When the aqueous conversion of [CdBr(H2O)5]⁺ (distorted octahedral, singlet) to [CdBr(H2O)3]⁺ (tetrahedral, singlet) (balanced by liquid water) is calculated with ωB97M-V/SMD//B3LYP-D4 with no outer waters (remark: not checked against measurements), the standard Gibbs energy change at 25 °C is 13.7 kJ/mol.
When amorphous gallium zinc oxide (5:1 Ga:Zn) with one O replaced by F (O site, originally CN = 3 with r(O–Ga) = 1.85, 1.86, 1.96 Å) is calculated with DFT (r2SCAN) (remark: a learned potential made the glass; not checked against measurements; one site in one model; one of its charges may have a lower form; may include the glass's own relaxation; includes a lasting rearrangement of the glass), the transition level below conduction band (+1/-1) is -0.63 eV.
When a Cu dopant on a Zn site adjacent to a Li dopant on a Zn site in wurtzite ZnO (charge 0, spin 1, about Cs symmetry, nucleus: Cu with 4 O at 1.85 to 1.92 Å, part of the defect and with the most spin) is calculated with PBEsol on HSE06 geometries (remark: not checked against measurements), the quadrupole coupling eQVzz/h of ⁶³Cu is 39.7 MHz.
When a slab model of the orthorhombic Pca21 Hf0.5Zr0.5O2 (111) surface (free-standing, 6 cation layers) (polar axis c, Hf and Zr in alternate planes, with 1 × (OH⁻ added on the positive face and H⁺ added on the negative face), doped with 1 Ti for Hf per 45 Å² cell, dopants in the outermost cation layer at the polarization's positive face) is calculated with LDA on r2SCAN+rVV10 geometries (remark: not checked against measurements), the solution energy (taking up rutile TiO2 and giving off monoclinic HfO2) is -0.005 eV per Ti.
We ran optB86b-vdW on an antiparallel bilayer of Bi2Se3 in AbCaB CbAcB stacking (stacking listed bottom to top, anions in uppercase) (remark: not checked against measurements; sensitive to the choice of valence shells) and found that its interlayer spacing between the facing atomic planes is 2.741 Å.
When an O atom (bonded to 3 In; to 3 In and 1 Ga without the defect; 2.65 Å from the defect) at an O vacancy (charge +2; the missing O was bonded to 4 In; nearest metals In at 2.3 Å, In at 2.4 Å, In at 2.6 Å, In at 2.7 Å and Ga at 3.3 Å) in amorphous In-Ga-Zn-O (In:Ga:Zn = 3:2:1) is calculated with DFT (r2SCAN) (remark: not checked against measurements; a learned potential made the glass; the structure isn't a minimum in HSE06; without the cell's charged background, about 0.2 eV higher per unit of positive charge; with the core hole its sign may differ), the initial-state O 1s binding-energy shift (relative to its element's mean in the defect-free film) is 0.28 eV and the initial-state O 1s binding-energy shift (relative to the same atom without the defect) is 0.17 eV.
When an In atom (bonded to 6 O; 3.91 Å from the defect) at an O vacancy with one H 3.3 Å away (charge -1; as H on metal; the missing O was bonded to 3 In and 1 Zn; the metals nearest to the vacant site are In at 1.8 Å, In at 1.9 Å, In at 2.0 Å, In at 3.4 Å and In at 3.5 Å) in amorphous In-Zn-O with In:Zn = 2:1 is calculated with DFT (r2SCAN) (remark: such values missed their lab check, which had only other elements; a learned potential made the glass; metals trap two of the electrons, and in HSE06 such forms are almost never as stable as charge +1), the quadrupole coupling C_Q of ¹¹⁵In is -164 MHz and the field-gradient asymmetry η is 0.68.
When a surface Ir atom (bonded to 9 Ir, and to O of the adsorbate; 0.1 Å above the adsorbate-free surface's top heavy atom; one of 3 alike) beside intact adsorbed Ti(OMe)4 on adsorbate-free Ir (111) facet (adsorbate coverage of 0.98 per nm²) is calculated with RPBE ΔSCF on r2SCAN+rVV10 geometries (remark: its lab check passed, but had no case like this), the core-level Ir 4f7/2 binding energy (from the Fermi level, calibrated to one measured line) is 60.69 eV and the core-level Ir 4f7/2 binding-energy shift (relative to the substrate's own line) is -0.12 eV.